- rhombohedral Ta$_{4}$W$_{3}$ in R$\bar{3}$m, No. 166, Nb$_\text{Ta}$ defect (next to 5 Ta and 3 W), 1-in-16 replacement: r2SCAN substitution energy -0.03 eV
- orthorhombic CsUAuSe$_{3}$ in Cmcm, No. 63: r2SCAN largest spin moment on one atom 2.127 μB
- rhombohedral CdZn$_{4}$Se$_{4}$Te(11$\bar{2}$0) slab in R3m, No. 160, 4.1 Å thick layer: PBEsol ionization energy 5.72 eV
- thortveitite-type scandium pyrogermanate in C2/m, No. 12: HSE03 computed widest gap near the Fermi level 6.085 eV, computed gap between filled and empty levels 6.085 eV